Relaxed structures from a DFT study of the reaction CH3(g) + H* → CH4(g) (abstraction by a radical) at a surface N atom on H-covered AlN(000-1); H on three top atoms in four

They can include metastable forms, forms that only their symmetry keeps from distorting, and reference structures, such as a clean host or a free molecule. Many lattices were held, and may come from another functional. Learned potentials proposed many of the starting structures, and made any amorphous part.

A slab (48 Al, 1 C, 30 H and 51 N atoms, net moment 1 μB), relaxed in r2SCAN+rVV10 with the first 45 atoms held:
130
Lattice="10.7519 0 0 -5.3759 9.3114 0 0 0 27.5" pbc="T T F"
H 0.842 0.057 6
H 2.317 0.795 6
H 7.594 2.252 6
H 6.218 3.161 6
H 7.692 3.899 6
H 2.218 5.356 6
H 0.842 6.265 6
H 2.317 7.003 6
H -3.158 8.459 6
N 1.792 0 6.337
N 7.168 3.104 6.337
N 1.792 6.208 6.337
H 7.168 0 6.707
H -0.896 1.552 6.707
H 4.48 1.552 6.707
H 1.792 3.104 6.707
H -0.896 4.656 6.707
H 4.48 4.656 6.707
H -3.584 6.208 6.707
H -0.896 7.76 6.707
H 4.48 7.76 6.707
Al 1.792 0 8.287
Al 7.168 0 8.287
Al -0.896 1.552 8.287
Al 4.48 1.552 8.287
Al 1.792 3.104 8.287
Al 7.168 3.104 8.287
Al -0.896 4.656 8.287
Al 4.48 4.656 8.287
Al -3.584 6.208 8.287
Al 1.792 6.208 8.287
Al -0.896 7.76 8.287
Al 4.48 7.76 8.287
N 3.584 0 8.875
N 8.96 0 8.875
N 0.896 1.552 8.875
N 6.272 1.552 8.875
N -1.792 3.104 8.875
N 3.584 3.104 8.875
N 0.896 4.656 8.875
N 6.272 4.656 8.875
N -1.792 6.208 8.875
N 3.584 6.208 8.875
N -4.48 7.76 8.875
N 0.896 7.76 8.875
Al 8.96 0 10.747
Al 3.584 3.104 10.748
Al -1.792 6.207 10.748
Al 3.578 0 10.762
Al 0.899 1.546 10.762
Al 6.275 1.557 10.762
Al 8.954 3.104 10.762
Al 0.899 4.661 10.762
Al 6.275 4.65 10.762
Al 3.578 6.207 10.762
Al -4.477 7.765 10.762
Al 0.899 7.754 10.762
N 1.793 0 11.392
N 7.169 0 11.367
N -0.896 1.551 11.367
N 4.48 1.552 11.367
N 1.793 3.104 11.368
N 7.168 3.104 11.392
N -0.896 4.656 11.367
N 4.48 4.655 11.367
N -3.583 6.208 11.368
N 1.792 6.208 11.392
N -0.896 7.759 11.368
N 4.48 7.76 11.368
Al 7.158 0 13.241
Al 4.486 1.542 13.241
Al -0.89 1.56 13.242
Al 1.782 3.103 13.242
Al -0.89 4.647 13.242
Al 4.486 4.664 13.241
Al 7.158 6.207 13.242
Al 4.486 7.75 13.242
Al -0.891 7.768 13.242
Al 1.793 -0.001 13.289
Al 7.168 3.103 13.289
Al 1.792 6.207 13.289
N 3.601 -0.001 13.872
N 8.96 -0.001 13.871
N 6.264 1.537 13.871
N 0.888 1.564 13.87
N -1.775 3.104 13.87
N 3.586 3.103 13.869
N 0.888 4.642 13.87
N 6.265 4.669 13.871
N -1.791 6.207 13.872
N 3.601 6.207 13.871
N 6.265 7.745 13.872
N 0.888 7.773 13.871
Al 8.96 -0.001 15.728
Al 3.584 3.103 15.726
Al -1.791 6.207 15.729
Al 3.518 0 15.762
Al 0.932 1.495 15.761
Al 6.306 1.609 15.76
Al 8.894 3.103 15.76
Al 6.306 4.597 15.761
Al 0.932 4.712 15.761
Al 3.518 6.207 15.761
Al 0.93 7.702 15.76
Al -4.446 7.817 15.762
N 1.793 0 16.309
N 7.168 0 16.328
N -0.895 1.552 16.327
N 4.482 1.551 16.328
N 1.793 3.104 16.319
N 7.169 3.103 16.307
N -0.894 4.654 16.329
N 4.481 4.656 16.328
N -3.584 6.207 16.329
N 1.792 6.208 16.307
N -0.894 7.76 16.33
N 4.481 7.758 16.328
H 1.807 3.101 17.346
H 7.181 0 17.352
H 9.846 1.541 17.351
H 4.472 1.565 17.351
H 4.471 4.641 17.351
H -0.9 4.663 17.353
H -3.57 6.206 17.352
H -0.899 7.745 17.354
H 4.473 7.769 17.352
H 0.715 2.189 19.408
H 1.12 4.009 19.634
C 1.417 2.97 19.665
H 2.411 2.701 19.993

A slab (48 Al, 1 C, 30 H and 51 N atoms, net moment 1 μB), relaxed in r2SCAN+rVV10 with the first 45 atoms held:
130
Lattice="10.7519 0 0 -5.3759 9.3114 0 0 0 27.5" pbc="T T F"
H 0.842 0.057 6
H 2.317 0.795 6
H 7.594 2.252 6
H 6.218 3.161 6
H 7.692 3.899 6
H 2.218 5.356 6
H 0.842 6.265 6
H 2.317 7.003 6
H -3.158 8.459 6
N 1.792 0 6.337
N 7.168 3.104 6.337
N 1.792 6.208 6.337
H 7.168 0 6.707
H -0.896 1.552 6.707
H 4.48 1.552 6.707
H 1.792 3.104 6.707
H -0.896 4.656 6.707
H 4.48 4.656 6.707
H -3.584 6.208 6.707
H -0.896 7.76 6.707
H 4.48 7.76 6.707
Al 1.792 0 8.287
Al 7.168 0 8.287
Al -0.896 1.552 8.287
Al 4.48 1.552 8.287
Al 1.792 3.104 8.287
Al 7.168 3.104 8.287
Al -0.896 4.656 8.287
Al 4.48 4.656 8.287
Al -3.584 6.208 8.287
Al 1.792 6.208 8.287
Al -0.896 7.76 8.287
Al 4.48 7.76 8.287
N 3.584 0 8.875
N 8.96 0 8.875
N 0.896 1.552 8.875
N 6.272 1.552 8.875
N -1.792 3.104 8.875
N 3.584 3.104 8.875
N 0.896 4.656 8.875
N 6.272 4.656 8.875
N -1.792 6.208 8.875
N 3.584 6.208 8.875
N -4.48 7.76 8.875
N 0.896 7.76 8.875
Al 8.96 0 10.747
Al 3.584 3.104 10.747
Al -1.792 6.207 10.747
Al 3.578 0 10.763
Al 0.899 1.546 10.762
Al 6.275 1.557 10.762
Al 8.954 3.103 10.762
Al 0.899 4.66 10.762
Al 6.275 4.65 10.762
Al 3.578 6.207 10.762
Al -4.477 7.765 10.762
Al 0.899 7.754 10.762
N 1.792 0 11.393
N 7.169 0 11.367
N -0.896 1.551 11.367
N 4.48 1.552 11.367
N 1.792 3.103 11.367
N 7.168 3.103 11.392
N -0.896 4.656 11.367
N 4.48 4.655 11.367
N -3.583 6.208 11.367
N 1.792 6.208 11.391
N -0.896 7.759 11.367
N 4.48 7.76 11.367
Al 7.158 -0.001 13.241
Al 4.485 1.543 13.241
Al -0.89 1.56 13.242
Al 1.782 3.102 13.242
Al -0.891 4.647 13.241
Al 4.486 4.663 13.241
Al 7.158 6.208 13.241
Al -0.891 7.767 13.242
Al 4.485 7.751 13.241
Al 1.792 0 13.291
Al 7.168 3.103 13.289
Al 1.792 6.207 13.286
N 3.601 -0.001 13.871
N 6.264 1.537 13.87
N 0.888 1.566 13.871
N -1.775 3.103 13.87
N 3.585 3.103 13.871
N 0.888 4.642 13.868
N 6.264 4.669 13.869
N -1.792 6.207 13.871
N 3.599 6.207 13.867
N 6.264 7.745 13.87
N 0.888 7.772 13.87
N 3.584 9.31 13.87
Al 8.96 -0.001 15.728
Al 3.583 3.103 15.729
Al -1.792 6.207 15.73
Al 3.519 0 15.761
Al 0.931 1.495 15.764
Al 6.305 1.608 15.76
Al 8.894 3.103 15.761
Al 6.306 4.597 15.758
Al 0.929 4.71 15.756
Al 3.519 6.208 15.754
Al 0.93 7.701 15.76
Al -4.446 7.817 15.761
N 1.793 -0.001 16.304
N -0.896 1.551 16.327
N 4.481 1.551 16.33
N 1.791 3.105 16.327
N 7.168 3.103 16.304
N -0.894 4.654 16.327
N 4.481 4.657 16.324
N 1.794 6.206 16.308
N 7.166 6.206 16.328
N -0.894 7.759 16.328
N 4.48 7.757 16.328
N 1.791 9.31 16.328
H 4.479 4.653 17.347
H 9.845 1.537 17.35
H 4.472 1.564 17.354
H 1.806 3.117 17.352
H -0.897 4.661 17.351
H -3.574 6.204 17.351
H -0.901 7.748 17.352
H 4.472 7.764 17.352
H 1.806 9.31 17.352
H 2.295 5.223 18.565
H 3.385 3.913 19.375
C 2.522 4.566 19.402
H 1.897 4.559 20.285

A slab (48 Al, 1 C, 30 H and 51 N atoms, net moment 1 μB), relaxed in r2SCAN+rVV10 with the first 45 atoms held:
130
Lattice="10.7519 0 0 -5.3759 9.3114 0 0 0 27.5" pbc="T T F"
H 0.842 0.057 6
H 2.317 0.795 6
H 7.594 2.252 6
H 6.218 3.161 6
H 7.692 3.899 6
H 2.218 5.356 6
H 0.842 6.265 6
H 2.317 7.003 6
H -3.158 8.459 6
N 1.792 0 6.337
N 7.168 3.104 6.337
N 1.792 6.208 6.337
H 7.168 0 6.707
H -0.896 1.552 6.707
H 4.48 1.552 6.707
H 1.792 3.104 6.707
H -0.896 4.656 6.707
H 4.48 4.656 6.707
H -3.584 6.208 6.707
H -0.896 7.76 6.707
H 4.48 7.76 6.707
Al 1.792 0 8.287
Al 7.168 0 8.287
Al -0.896 1.552 8.287
Al 4.48 1.552 8.287
Al 1.792 3.104 8.287
Al 7.168 3.104 8.287
Al -0.896 4.656 8.287
Al 4.48 4.656 8.287
Al -3.584 6.208 8.287
Al 1.792 6.208 8.287
Al -0.896 7.76 8.287
Al 4.48 7.76 8.287
N 3.584 0 8.875
N 8.96 0 8.875
N 0.896 1.552 8.875
N 6.272 1.552 8.875
N -1.792 3.104 8.875
N 3.584 3.104 8.875
N 0.896 4.656 8.875
N 6.272 4.656 8.875
N -1.792 6.208 8.875
N 3.584 6.208 8.875
N -4.48 7.76 8.875
N 0.896 7.76 8.875
Al 3.583 3.103 10.75
Al -1.793 6.208 10.747
Al 3.584 9.31 10.747
Al 0.9 1.547 10.764
Al 6.276 1.557 10.762
Al 8.953 3.103 10.762
Al 6.276 4.65 10.762
Al 0.9 4.659 10.764
Al 3.578 6.208 10.761
Al -4.478 7.764 10.762
Al 0.898 7.754 10.762
Al -1.798 9.31 10.762
N 7.169 -0.001 11.367
N 4.481 1.55 11.365
N 9.854 1.551 11.366
N 1.792 3.103 11.373
N 7.167 3.103 11.393
N -0.898 4.656 11.366
N 4.481 4.656 11.365
N -3.584 6.208 11.367
N 1.792 6.208 11.391
N -0.896 7.758 11.368
N 4.48 7.76 11.368
N -3.584 9.31 11.391
Al 4.489 1.537 13.237
Al -0.898 1.559 13.24
Al -0.898 4.647 13.239
Al 4.489 4.668 13.238
Al 7.157 6.207 13.242
Al 4.484 7.75 13.243
Al -0.892 7.766 13.243
Al 1.782 9.31 13.242
Al 1.783 3.102 13.255
Al 7.167 3.103 13.291
Al 1.794 6.212 13.286
Al -3.582 9.304 13.288
N 6.265 1.535 13.871
N 0.882 1.555 13.859
N -1.776 3.103 13.871
N 3.598 3.102 13.854
N 0.882 4.65 13.858
N 6.265 4.67 13.87
N -1.794 6.208 13.873
N 3.599 6.206 13.871
N 6.263 7.743 13.872
N 0.887 7.774 13.872
N -1.776 9.31 13.871
N 3.582 9.309 13.872
Al 3.602 3.102 15.72
Al -1.797 6.209 15.732
Al 3.579 9.307 15.731
Al 3.516 0.002 15.762
Al 0.917 1.476 15.761
Al 6.306 1.606 15.762
Al 8.895 3.102 15.762
Al 6.306 4.597 15.761
Al 0.917 4.729 15.759
Al 3.515 6.202 15.762
Al 0.925 7.705 15.763
Al -4.451 7.81 15.764
N 1.782 3.103 16.119
N 4.483 1.548 16.329
N 9.85 1.547 16.33
N 7.168 3.102 16.302
N -0.902 4.658 16.33
N 4.483 4.656 16.326
N 1.79 6.212 16.309
N 7.164 6.205 16.331
N -0.899 7.762 16.329
N 4.477 7.754 16.328
N -3.586 9.303 16.308
N 1.788 9.31 16.33
H 4.469 4.634 17.349
H 9.849 1.539 17.354
H 4.467 1.571 17.352
H -0.902 4.665 17.353
H -3.576 6.202 17.355
H -0.907 7.752 17.353
H 4.467 7.762 17.352
H 1.803 9.31 17.354
H 2.426 4.038 18.697
H 2.48 2.28 18.979
C 2.828 3.25 19.338
H 3.92 3.277 19.316
H 2.49 3.405 20.363
